Compound  Symmetry  Method  Result  experiment
YBO3  Cmcm, orthorhombic  r²SCAN  calculated band gap 5.89 eV  -
antifluorite Mg2Si  -  HSE06  calculated band gap 0.55 eV  band gap 0.77 eV (cubic)
iron zirconium nitride (FeZr23N12)  Pmm2, orthorhombic  r²SCAN  calculated band gap 0.00 eV  -
lanthanum nickel gallium silicide (La2NiGaSi2)  Imm2, orthorhombic  r²SCAN  formation energy -0.79 eV per atom  -